{"formula": "Ca2 F1 P1", "sg": "#59", "xc": "HSE06 hybrid DFT", "calculated Eg [eV]": 1.92}
{"formula": "In4Al2PSb5", "sg": "P3m1", "case": "+1.5% biaxial strain in the (0001) plane", "xc": "r2SCANh", "calculated Eg [eV]": 0.15}
{"formula": "Cu4 Te4 Ti1", "sg": "#121", "case": "at p = 4 GPa", "xc": "HSE06 hybrid DFT", "calculated Eg [eV]": 1.54}
{"formula": "MgYNi2Ga2", "sg": "P-3m1", "xc": "HSE06 hybrid DFT", "calculated Eg [eV]": 0.00}